Calculated properties

When K4Pu3TiS8 (R-3m) is calculated with r2SCAN+rVV10, the nearest neighbours (Ti–S) is 2.60 Å, the nearest neighbours (Pu–S) is 2.78 Å and the nearest neighbours (K–S) is 3.13 Å.
When Y2CoIrGa (Imm2) is calculated with r²SCAN, the field gradient Vzz (Ir) is -25.0 ×10²¹ V/m², the field gradient's asymmetry (Ir) is 0.89, the quadrupole coupling size (Ir) is 494 MHz and the highest NQR line (Ir) is 278 MHz.
We ran r2SCAN + SOC on ZrCrAl5 (P4/mmm) and found that its magnetic anisotropy constant is 0.0080 MJ/m³ and its magnetic anisotropy energy is 0.0060 meV per magnetic atom.
We ran r2SCAN+rVV10 on IrBa6Te2I3 (#12) and found that its volume is 42.1 Å³/atom.
When CrNa2F8 (#12) is calculated with r2SCAN shifted to the HSE06 gap, the refractive index at 589 nm (along b) is 1.65, the refractive index at 589 nm (at 27° from a) is 1.75 and the refractive index at 589 nm (at 51° from c) is 1.86.
We ran r2SCAN with HSE06 band edges on Al(Ge) in TiGe2O6 (#15) and found that its transition level above valence band (0/-1) is 1.56 eV and its transition level below conduction band (0/-1) is 3.56 eV.
When BaPtZnGe2 (I-4m2) is calculated with r²SCAN, the field gradient Vzz (Pt) is 0.97 ×10²¹ V/m² and the field gradient's asymmetry (Pt) is 0.00.
When Pt4IrRh5 (#123) is calculated with r²SCAN, the field gradient Vzz (Ir) is -1.50 ×10²¹ V/m², the field gradient's asymmetry (Ir) is 0.00, the quadrupole coupling size (Ir) is 29.6 MHz and the highest NQR line (Ir) is 14.8 MHz.
When Cr(BF4)2 (C2/c) (at 300 K) is calculated with r2SCAN+U, the four phonon percent of heat carrying phonons scattering is 14 and the tunnelling percent of conductivity is 34.
We ran r²SCAN on AgSn4P6O24 (#2) (T = 300 K) and found that its lattice thermal conductivity is 1.7 W/(m K), its isotopically pure lattice thermal conductivity is 1.7 W/(m K), its lattice thermal conductivity in 100 nm grains is 1.5 W/(m K), its lattice thermal diffusivity is 0.84 mm²/s and its heat capacity weighted anharmonic linewidth percent of frequency is 2.5.
When the ML Bi2Te3/Cu(111) interface is calculated with r2SCAN+rVV10 with HSE06 band edges (remark: this method failed a lab check: a barrier's change between two contacts, against spectra), the electron barrier is -0.978 eV and the hole barrier is 1.415 eV.
We ran r²SCAN on SnGaPt2 (#187) and found that its daylight through a 10 nm film is 35 %.
We ran r2SCAN shifted to the HSE06 gap on IrSr2RbO5 (#71) and found that its direct absorption at 589 nm is 25 per μm.
We ran r²SCAN on Sn2ZnAuBa2 (#187) and found that its field gradient Vzz (Au) is 28.5 ×10²¹ V/m² and its field gradient's asymmetry (Au) is 0.00.
We ran r2SCAN with HSE06 band edges on Si(V) in brannerite-type zinc metavanadate (at the chemical potential limit most favorable to the defect) and found that its formation energy with Fermi level at valence band top (charge +2) is 0.36 eV, its formation energy with Fermi level at valence band top (charge 0) is 2.63 eV and its formation energy with Fermi level at valence band top (charge -1) is 3.92 eV.
When Al2Cu2TeSe3 (#5) is calculated with r²SCAN, the refractive indices for light polarised (at θ = 64° from z and φ = 180° from x) is 2.725 and the refractive indices for light polarised (at θ = 26° from z and φ = 0° from x) is 2.728.
When hole transport in ScYLa2O6 (#14) is calculated with r2SCAN + SOC, the highest power factor over relaxation time (300 K) is 18 ×10¹⁰ W/(m K² s), the highest power factor over relaxation time (600 K) is 24 ×10¹⁰ W/(m K² s) and the highest power factor over relaxation time (900 K) is 25 ×10¹⁰ W/(m K² s).
We ran r2SCAN + SOC on holes in MgZn4Se5 (P3m1) and found that its highest power factor over relaxation time (300 K) is 3.5 ×10¹⁰ W/(m K² s), its highest power factor over relaxation time (600 K) is 11 ×10¹⁰ W/(m K² s) and its highest power factor over relaxation time (900 K) is 24 ×10¹⁰ W/(m K² s).
We ran r2SCAN + SOC on Fe3Mn (#139) and found that its magnetic anisotropy constant is -0.20 MJ/m³ and its magnetic anisotropy energy is -0.016 meV per magnetic atom.
When InCo4La2Ge3 (#115) is calculated with r2SCAN + SOC, the magnetic anisotropy constant is 0.026 MJ/m³ and the magnetic anisotropy energy is 0.0073 meV per magnetic atom.
When monolayer BiOBr on Ag(100) is calculated with r2SCAN+rVV10, the change of vacuum level on adding the sheet is 0.099 eV.
We ran HSE06 + SOC on Mg2Ba2Sb3 (#12) and found that its undoped conductivity over relaxation time (best conducting, 300 K) is 1.3e-05 ×10¹⁸ per Ω m s, its undoped conductivity over relaxation time (second, 300 K) is 6.7e-06 ×10¹⁸ per Ω m s and its undoped conductivity over relaxation time (third, 300 K) is 1.2e-06 ×10¹⁸ per Ω m s.
We ran HSE06 + SOC on hole transport in InSiS3 (#12) and found that its Seebeck coefficient at 300 K (doping 1e+18 per cm³) is 656 μV/K, its Seebeck coefficient at 300 K (doping 1e+19 per cm³) is 458 μV/K, its Seebeck coefficient at 300 K (doping 1e+20 per cm³) is 266 μV/K and its Seebeck coefficient at 300 K (doping 1e+21 per cm³) is 93 μV/K.
When BeIr5Mg2B2 (#127) is calculated with r²SCAN, the width of hyperbolic range is 0.00 eV.
When Cr(Nb) in NbLaCa2O6 (#7) (at the chemical potential limit most favorable to the defect) is calculated with r2SCAN with HSE06 band edges, the formation energy with Fermi level in mid gap is 0.68 eV.
We ran r²SCAN on SrZrGe2O7 (C2) and found that its rms displacement at 298 K (Sr, a) is 0.097 Å, its rms displacement at 298 K (Sr, b) is 0.076 Å, its rms displacement at 298 K (Sr, c) is 0.132 Å, its rms displacement at 298 K (Zr, a) is 0.063 Å, its rms displacement at 298 K (Zr, b) is 0.065 Å and its rms displacement at 298 K (Zr, c) is 0.066 Å.
We ran r2SCAN + SOC on MnAgCsCl4 (#11) and found that its orbital moments (spins along b, Mn) is 0.005 μB and its orbital moments (spins along [1 0 0.02], Mn) is 0.005 μB.
We ran r2SCAN+rVV10 on Au-197 Moessbauer spectrometry of AuAg2AsSe4 (#82) and found that its quadrupole splitting (Au) is -0.37 mm/s, its field gradient Vzz (Au) is -3.52 ×10²¹ V/m² and its field gradient's asymmetry (Au) is 0.00.
We ran r2SCAN + SOC on Ni2MnSc3 (#123) and found that its magnetic anisotropy constant is 0.0090 MJ/m³ and its magnetic anisotropy energy is 0.0056 meV per magnetic atom.
When SrCoAuP (P4/nmm) is calculated with r²SCAN, the field gradient Vzz (Au) is 40.0 ×10²¹ V/m², the field gradient's asymmetry (Au) is 0.00, the quadrupole coupling size (Au) is 529 MHz and the highest NQR line (Au) is 264 MHz.
We ran r²SCAN on potassium perrhenate (KReO4) (#88) (T = 300 K) and found that its four phonon percent of heat carrying phonons scattering is 16 and its tunnelling percent of conductivity is 16.
When CuAg2SbS4 (#121) is calculated with HSE06 + SOC, the undoped Seebeck coefficient (a, 600 K) is -345 μV/K, the undoped Seebeck coefficient (a, 900 K) is -242 μV/K, the undoped Seebeck coefficient (c, 600 K) is -266 μV/K and the undoped Seebeck coefficient (c, 900 K) is -141 μV/K.